Calculated properties

BiSnAg4 [F-43m], neutral Ag vacancy defect, 24-atom cell, chemical potentials of the pure elements by PET-MAD-S 1.6 (machine-learned potential) → ΔEf 0.49 eV
Al5In2P2As5 [Cm], neutral Al vacancy defect (site 1 of 5), 42-atom cell, chemical potentials of the pure elements by SCAN+rVV10 (remark: doubtful: it includes the strain energy of another functional's geometry) → ΔEf 4.60 eV
Ga8P5As3 [P1], neutral P-on-As antisite (site 2 of 3), 32-atom cell, chemical potentials of the pure elements by PET-OMat-S (machine-learned potential) → ΔEf -0.20 eV
AlGa5Sc2 [Pbam], neutral Sc vacancy defect, 32-atom cell, chemical potentials of the pure elements by HSE06 (remark: doubtful: it includes the strain energy of another functional's geometry) → ΔEf 2.14 eV